At the ωB97M-V//ωB97X-D3(BJ) level, the gas-phase conversion of SiCl(CH3)3 to CH3Si(CH3)2SiH3 via silylation by Si2H6 with release of SiH3Cl (remark: not checked against measurements) shows a heat of reaction ΔH at 298 K of 32.0 kJ mol⁻¹, a reaction Gibbs free energy (T = 100 °C, p = 1 bar) of 30.0 kJ mol⁻¹, a reaction Gibbs free energy (T = 200 °C, p = 1 bar) of 29.9 kJ mol⁻¹, a reaction Gibbs free energy (T = 300 °C, p = 1 bar) of 29.8 kJ mol⁻¹ and a reaction Gibbs free energy (T = 400 °C, p = 1 bar) of 29.9 kJ mol⁻¹.